Task: estimate the AM05 result for ScHfAu4 (space group C2/m, #12) (strained +4.5% in shear between [001] and [010]).
Answer: computed E_gap 0.00 eV

Task: estimate the DFT (r2SCAN) result for Sn7Ge5Si2 (space group Cm, #8).
Answer: computed E_gap 0.00 eV

Task: estimate the PBEsol+DMFT result for LaPd4Ga (space group Cmmm, #65).
Answer: computed E_gap 0.00 eV

Q: What does hybrid DFT (HSE06) give for Sr2SH2 (space group P-3m1, #164)?
A: The computed E_gap is 2.83 eV.

Q: What does DFT (r2SCAN) give for In5P2Bi2Sb (space group C2, #5) (+1.5% equibiaxial strain in (001), other strain components zero)?
A: The computed E_gap is 0.00 eV.

Q: What does HSEsol give for Sc2Sb2Se3Te3 (space group Pm, #6) (at 4 GPa)?
A: The computed E_gap is 0.48 eV.

Task: estimate the TPSS result for Be3CdHg3S7 (space group R3m, #160) (under uniaxial strain of +1% in the [0001] direction).
Answer: computed E_gap 0.33 eV

Q: What does LAK give for Cd2Ge3O8 (space group C2/m) (+2.4% uniaxial strain along [100], other dimensions held)?
A: The computed E_gap is 2.38 eV.